Simulation summary

* In$_2$TeSe, atomically thin sheet: LDA mean 2D Young's modulus 49.58 N/m
* MoSTe, atomically thin sheet: Stillinger-Weber (force field) mean 2D Young's modulus 75.23 N/m